Computed values

Zr6Pb3C2O (P6_3/mcm, hexagonal)
functional: r²SCAN
E_f: -1.00 eV/atom

CuCdNb4Br4F24 (P-1, triclinic)
functional: rev-vdW-DF2
E_f: -2.58 eV/atom

FeIr5 (Cmmm, orthorhombic)
functional: r²SCAN
E_f: -0.06 eV/atom

AcS2 (P-1, triclinic)
functional: r²SCAN
E_f: -2.15 eV/atom

Ga2Ge (Cmcm, orthorhombic)
functional: r²SCAN
E_f: 0.06 eV/atom

PtGaSi2 (Cmce, orthorhombic)
functional: r²SCAN
E_f: -0.23 eV/atom

Zr3N4 (Cmcm), no spin
functional: r²SCAN
E_f: -1.78 eV/atom

ZnGa2TiO6 (Cm)
functional: r²SCAN
E_f: -2.37 eV/atom

Al2MoO6 (P-31m), no spin
functional: r²SCAN
E_f: -2.69 eV/atom

SnV2O6 (P-31m, trigonal)
functional: r²SCAN
E_f: -2.33 eV/atom

HfVO3 (Pnma, orthorhombic)
functional: r²SCAN+U
E_f: -2.99 eV/atom

SrMn3HfN5 (Cmcm)
functional: HSE
E_f: -0.71 eV/atom

CuTi2MoO6 (P2_1/c, monoclinic)
functional: r²SCAN+U
E_f: -2.50 eV/atom

B26P3 (P-1, triclinic)
functional: r²SCAN
E_f: -0.21 eV/atom

Nb5N2 (P-1, triclinic)
functional: r²SCAN
E_f: -0.88 eV/atom

LiMgSc3V2N6 (R3m, rhombohedral)
functional: r²SCAN
E_f: -1.50 eV/atom